Task: estimate the harmonic transition-state theory on RPBE//rev-vdW-DF2 result for the reaction Ir(cyclo[CH2CHCHCHCHCH])(MeCp)* → Ir(MeCp)* + cyclo[CH2CHCHCHCHCH]* on Ir(111) (remark: the barrier may be far too high, as the path may not begin at the reactant's lowest pose).
Answer: log10 of the forward rate coefficient in s⁻¹ at 200 °C 10.9, log10 of the forward rate coefficient in s⁻¹ at 300 °C 11.5, log10 of the forward rate coefficient in s⁻¹ at 400 °C 11.9 and log10 of the reverse rate constant in s⁻¹ at 300 °C, per site at unit coverages -3.9

Q: What does harmonic transition-state theory on r²SCAN+rVV10//rev-vdW-DF2 give for CCHC(O)CHC* dissociation into CCHCO* and CHC* on Ru(0001) (remark: the same calculation in rev-vdW-DF2 missed its lab check on barriers)?
A: The log10 of the forward rate coefficient in s⁻¹ at 200 °C is 1.6, the log10 of the forward rate coefficient in s⁻¹ at 300 °C is 3.7, the log10 of the forward rate coefficient in s⁻¹ at 400 °C is 5.2 and the log10 of the reverse rate constant in s⁻¹ at 300 °C, per site at unit coverages is 3.3.